harmonic transition-state theory on RPBE//rev-vdW-DF2 gives the reaction RuH2(PF3)4* → RuH2(PF3)3* + PF3* on Ru(0001) precovered with 7.5 O per nm² (1.59 nm² cell) (remark: an earlier saddle may be higher; may be too fast, as any rise to the separated fragments isn't counted; further bonds break past the saddle) a log10 of the reaction probability per collision from the gas (300 °C, if the layer doesn't block it) of -22.6. HSE06 on r²SCAN geometries predicts that an ordered substitutional alloy with Si occupying 1/8 of the Ga sites in GaN (gallium mononitride) in P63mc, hexagonal (wurtzite phase, neutral Ga7SiN8 cell with P3m1 symmetry, under uniaxial tensile stress in the [0001] direction) (remark: not checked against measurements; earlier instabilities weren't tested) has an ideal tensile strength (estimated at r2SCAN's peak strain) of 23.9 GPa. DFT-HSE06 predicts that a Zr–vacancy defect pair (Zr_Ga–V_Ga) in beta-gallium sesquioxide (at Ga sites with 4 O neighbors (average 1.84 Å) and 4 O neighbors (average 1.84 Å), spin moment 1 μB in the +1 charge state and 2 μB in the 0 charge state, with the +1 charge state in a metastable structure) (remark: it has rearranged away from the named sites; one charge is never the lowest (negative U); may be a broken-symmetry spin state; its two charges lie on unlike sites; from an extrapolated curve; such values missed their lab check) has a relaxation energy (charge +1, from the geometry of charge 0) of 1.13 eV and a Huang Rhys factor (charge +1, from the geometry of charge 0) of 28. r²SCAN+rVV10 on rescaled r²SCAN geometries predicts that B trapped at a vacancy of Si in MoSi2 in I4/mmm (remark: not checked against measurements) has a log10 of the vacancies per host atom needed to trap half of the B (100 °C) of -40.8, a log10 of the vacancies per host atom needed to trap half of the B (400 °C) of -23.0 and a log10 of the vacancies per host atom needed to trap half of the B (800 °C) of -14.9.